We ran DFT (r2SCAN) on a nearest-neighbor N(C)–V(Si) pair in 3C-CSi (3C polytype, charge -1, C3v symmetry) and found that its ⟨d(N–Si)⟩ over 3 Si neighbors of the defect N is 1.771 Å and its total magnetic moment (spin contribution) is 2 Bohr magnetons.